Computed values

When unstrained Ge2Sb2Te5 (hexagonal, P-3m1) is measured, the optical gap is 0.5 eV.
Q: What does DFT-LDA give for hexagonal GST225 (uniaxial strain ε = -0.5% along [11̄00])?
A: The calculated E_gap is 0.21 eV.

Task: estimate the DFT-LDA result for Sr2ZrNbO6 [P4/mmm] (remark: doubtful: it includes the strain energy of another functional's geometry).
Answer: E_f -3.40 eV atom⁻¹